DFT results

r2SCAN+U gives V$_6$Cu$_5$Cs$_{12}$O$_{24}$ (P$\bar{1}$, no. 2) a volume of 22.3 Å³/atom.

r2SCAN+rVV10 predicts that the (01$\bar{1}$3) facet of CaSnO$_2$H$_2$S$_2$ (P$\bar{3}$m1, no. 164) has a surface energy of 0.45 J/m2.